compound	symmetry	case	theory	remark	result
ZrC	Fm-3m	Sn on C's site, rich limits set by the pure elements or spontaneous vacancies, ignoring other compounds	PBEsol on r2SCAN geometries	not checked against measurements	solution energy of Sn under Zr-rich conditions, relative to bulk Sn 4.50 eV; solution energy of Sn under C-rich conditions, relative to bulk Sn 5.47 eV
OsAl	Pm-3m	Ni on Al's site, rich limits set by the pure elements or spontaneous vacancies, ignoring other compounds	DFT (r2SCAN)	not checked against measurements	solution energy of Ni under Os-rich conditions, relative to bulk Ni 0.63 eV; solution energy of Ni under Al-rich conditions, relative to bulk Ni 1.52 eV
vitreous HfAl2O5	-	one triplet O2 molecule, at one cell's lowest site, centred 0.89 Å from the nearest atom of the undisturbed glass, closest contact O to Hf 2.43 Å	PBE0-D3(BJ) on r2SCAN+rVV10 geometries	not checked against measurements; a learned potential made the glass; bonds of the glass change; the search can miss sites where the gas takes an electron or reacts	incorporation energy relative to the isolated gas species (negative if bound) 1.04 eV
cubic HfN	Fm-3m, no. 225	V_N–P complex, P next to 6 Hf, including the vacancy's formation, P taken from P2 gas, removed N referred to the pure element	RPBE on rescaled r2SCAN geometries	not checked against measurements	heat of solution without zero-point correction 2.30 eV; solution energy E_sol with r²SCAN ZPE 2.37 eV
Li_i in amorphous HfSiO4	-	charge +1, Fermi level at mid-gap, mean over cells' lowest sites	r2SCAN+rVV10 on r2SCAN geometries	not checked against measurements; a learned potential made the glass; the glass settled further in some cells	solution energy referenced to bulk Li -2.85 eV; solution energy relative to a free Li atom -4.47 eV
tetragonal WSi2	I4/mmm, no. 139	V_W–F complex, F next to 1 Si, including the vacancy's formation, F taken from HF with release of H2, removed W referred to the pure element	PBEsol on rescaled r2SCAN geometries	not checked against measurements; vacancy energies converge slowly with the cell's size in this crystal	heat of solution without zero-point correction 4.39 eV; solution energy E_sol with r²SCAN ZPE 4.34 eV
TaN	P-62m	Al on N's site	RPBE on r2SCAN geometries	not checked against measurements; may not be converged with the cell's size	dissolution energy of Al with bulk Al and N2 as reference states 7.99 eV
hexagonal TiB2	P6/mmm, no. 191	V_B–N complex, N next to 3 B, including the vacancy's formation, N taken from N2 gas, removed B referred to the pure element	RPBE on rescaled r2SCAN geometries	not checked against measurements	heat of solution without zero-point correction 3.26 eV; solution energy E_sol with r²SCAN ZPE 3.27 eV
cubic NiSi2	Fm-3m, no. 225	W incorporated on the Ni sublattice, rich limits set by the pure elements or spontaneous vacancies, ignoring other compounds	PBEsol on r2SCAN geometries	not checked against measurements	solution energy of W under Ni-rich conditions, relative to bulk W 2.20 eV; solution energy of W under Si-rich conditions, relative to bulk W 0.84 eV
hexagonal NbSi2	P6222, no. 180	vanadium incorporated on the Nb sublattice	optB86b-vdW on r2SCAN geometries	not checked against measurements	solution energy of V relative to bulk V and bulk Nb 0.48 eV
Ir_i in amorphous Sc2O3	-	charge -1, Fermi level at mid-gap, mean over cells' lowest sites	PBEsol on r2SCAN geometries	not checked against measurements; a learned potential made the glass	solution energy referenced to bulk Ir 3.76 eV; solution energy relative to a free Ir atom -4.62 eV
hexagonal VN	P-6m2, no. 187	Ir incorporated on the N sublattice	optB86b-vdW on r2SCAN geometries	not checked against measurements; may not be converged with the cell's size	dissolution energy of Ir with bulk Ir and N2 as reference states 9.97 eV